HSE06 predicts that NaGeS2 (space group P-1) has a calculated energy gap of 2.88 eV.
r2SCAN gives AcO(NO3) (space group P-62c) a calculated energy gap of 1.60 eV.
r2SCAN gives Ba3Sc2HfO8 (space group P4/mmm) a calculated energy gap of 2.14 eV.
r2SCAN+rVV10 predicts that CuZn2AlTe4 (space group I-42m) has a calculated energy gap of 1.69 eV.
HSE06 predicts that TaNiGa (space group Cmcm) has a calculated energy gap of 0.00 eV.
r2SCAN gives Sr2Mg7As6 (space group P-31m) a calculated energy gap of 1.32 eV.
r2SCAN gives Rh2FeGa (space group Fm-3m) a calculated energy gap of 0.00 eV.
HSE06 predicts that B24SbAs23 (space group P31m) has a calculated energy gap of 1.72 eV.
HSE06 predicts that Ga3AsS3 (space group R3m) has a calculated energy gap of 1.99 eV.
HSE06 predicts that Zn3Te4 (space group C2/c) has a calculated energy gap of 1.81 eV.
HSE06 predicts that Ca4Al2As2Se3 (space group R-3m) has a calculated energy gap of 1.38 eV.
r2SCAN+rVV10 predicts that SrTa2N4 (space group Pnma) has a calculated energy gap of 1.23 eV.
r2SCAN predicts that Cs2PbS3 (space group P-1) has a calculated energy gap of 1.91 eV.
HSEsol predicts that Au7In8SbSe16 (space group Pm) has a calculated energy gap of 1.67 eV.
HSE06 gives Li12UMo5O24 (space group P1) a calculated energy gap of 4.04 eV.
r2SCAN predicts that Mg2Rh2Al (space group I4/mmm) has a calculated energy gap of 0.00 eV.
r2SCAN predicts that Ba9Ge3N10 (space group P6_3/m) has a calculated energy gap of 0.38 eV.
HSEsol predicts that K7Ba8Nb8(SH)S31 (space group P1) has a calculated energy gap of 2.79 eV.
HSE06 gives Mg9Sb2Te6 (space group P-42m) a calculated energy gap of 1.61 eV.
HSE06 predicts that CsAg4I5 (space group P213) has a calculated energy gap of 2.95 eV.
HSE06 gives ZnB12H12 (space group C2/c) a calculated energy gap of 5.77 eV.
r2SCAN gives Ti8Mo9Al47 (space group Pmmm) a calculated energy gap of 0.00 eV.
HSE06 predicts that Pb26HgS27 (space group Fm-3m) has a calculated energy gap of 0.80 eV.
HSE06 gives Na3CuAl4O8 (space group P1) a calculated energy gap of 3.21 eV.